Li2CrO3 (C2/c) | r²SCAN+U | volume per atom: 9.9 Å³/atom
Hf3CoRh2Bi3 (Imm2) | r2SCAN meta-GGA | calculated energy band gap: 0.80 eV
Ag2BeGeSe4 (I-4), carriers: electrons | PBEsol, with the gap widened to HSE06's | ε∞ (scissor-corrected to the HSE06 gap): 7.7 | total (electronic + ionic) dielectric constant with the gap shifted to that of HSE06: 10.5
YSbO4 (C2/c) | HSE06 hybrid DFT | calculated energy band gap: 4.06 eV